Calculated properties

gaseous GeMe3(SiCl3) (name: trimethyl(trichlorosilyl)germane) was studied in ωB97M-V//ωB97X-D3(BJ), where its share of the vertical-ionization hole orbital not accounted for by the isolated atoms' occupied shells equals 4 % and its rms radius of the orbital vacated by ionization without geometry relaxation equals 2.3 angstrom.